DFT results

Calculations on the Zn-Sn-Bi compound ZnSnBi$_2$ (space group I$\bar{4}$2d) with r2SCAN+rVV10 yield a net spin moment of 0.00 μ_B/atom.
Calculations on Al$_4$In$_4$MgPbF$_{30}$ (space group P$\bar{1}$) with r2SCAN+rVV10 yield a V/N of 12.2 Å³/atom.
With r²SCAN, we obtain for the Ba-Ac-Cu compound BaAcCu$_4$ (space group C2/m) a calculated E$_{gap}$ of 0.00 eV.
Calculations on the Ca-Sn compound CaSn (space group Cmcm) with PBEsol yield a shear modulus of 24 GPa and an E-modulus of 60 GPa.
Calculations on the lanthanum copper silicide LaCu$_2$Si$_2$ (space group I4/mmm) with r²SCAN yield a shear modulus of 73 GPa and an E-modulus of 179 GPa.
With r²SCAN, we obtain for the (01$\bar{1}$2) surface plane of hafnium zirconium nitride Hf$_2$Zr$_6$N (space group P$\bar{3}$m1) a specific surface energy of 1.80 J/m2.
With r²SCAN, we obtain for the silver oxide Ag$_2$O$_3$ (space group Fdd2) a shear modulus of 39 GPa and an E-modulus of 102 GPa.
Calculations on the lithium copper arsenide Li$_2$CuAs (space group F$\bar{4}$3m) with r2SCAN+rVV10 yield a hydrogenic donor ionization energy E$_D$ of 3.3 meV, an a$_B$* of a hydrogen-like donor of 99.4 Å and a static relative permittivity ε$_r$ screening a point charge of 21.8.
With r²SCAN, we obtain for GaBAs2 (space group I-42d) a calculated E$_g$^dir of 1.26 eV.
With r2SCAN+rVV10, we obtain for AgCaSF (space group Pcca) a net spin moment of 0.00 μ_B/atom.
Calculations on the (011) surface plane of lead uranium oxide Pb$_2$UO$_5$ (space group Immm) with band alignment (HSE06, as a correction to r2SCAN+rVV10) yield a CBM energy above the H⁺/H₂ level at pH 7 (HSE06) of 0.97 eV, a HSE06 driving force for water oxidation at pH 7 of 0.99 eV and a min(HER margin, OER margin) at pH = 7 (HSE06, most stable surface) of 0.97 eV.
With HSE06, we obtain for the barium bismuth gallium oxide Ba$_2$BiGaO$_6$ (space group Fm$\bar{3}$m) a calculated E$_g$^dir of 0.31 eV.
Calculations on La7SnTa7MoO32 (space group P1) with r2SCANh yield an enthalpy of formation of -3.30 eV per atom.
Calculations on the (01$\bar{1}$3) surface plane of strontium calcium tin telluride SrCa$_2$Sn$_3$Te$_6$ (space group P$\bar{3}$m1) with r2SCAN+rVV10 yield a specific surface energy of 0.41 J/m2.
With r²SCAN, we obtain for the (110) surface plane of Ni-Os-Zn compound Ni$_6$OsZn (space group Fm$\bar{3}$m) a specific surface energy of 2.53 J/m2.
With r²SCAN, we obtain for the Fe-Pt compound Fe$_7$Pt (space group Im$\bar{3}$m) a net spin moment of 2.47 μ_B/atom.
Calculations on the barium aluminum oxide BaAl$_2$O$_4$ (space group R$\bar{3}$m) with r2SCANh yield a net spin moment of 0.00 μ_B/atom.
With an optimally tuned hybrid (PBE-based), we obtain for the strontium gold oxide SrAu$_2$O$_4$ (space group I4$_1$/a) a tuned amount of Fock exchange in the short range of 20.2 % and a mean-square spread of the Wannier orbital chosen for optimal tuning of 1.02 Å².
Calculations on the (110) surface plane of Y-Hf-Ag compound YHfAg$_6$ (space group P4mm) with r²SCAN yield a WF of 4.00 eV.
With r²SCAN, we obtain for the Re-Co compound ReCo$_8$ (space group I4/mmm) a calculated density of 10.73 g/cm^3, an E$_{compound}$ − E$_{competing}$ phases of 146 meV/atom, an atomisation energy per atom of 4.90 eV per atom and a N(E$_F$) of 0.80 per eV per atom.
With r²SCAN, we obtain for the Ba$_{24}$KSb$_6$I$_{29}$ (100) surface (space group C2/m) a specific surface energy of 0.04 J/m2.
Calculations on the lead yttrium oxide PbY$_2$O$_2$ (space group I4/mmm) with r²SCAN yield a V/N of 20.6 Å³/atom.
With r²SCAN, we obtain for the potassium platinum oxide K$_3$PtO$_4$ (space group I4/mmm) a reaction energy for O$_2$ evolution of 1.81 eV per molecule and a mass of O$_2$ liberated in step 1 per unit mass of starting material of 2.1 %.
Calculations on V2O5 (space group Pnnm) with HSE06 yield an enthalpy of formation of -2.35 eV per atom. Experimentally, V2O5 (Pmmn) has a formation enthalpy of -373 kcal/mol, or -2.31 eV/atom (298 K).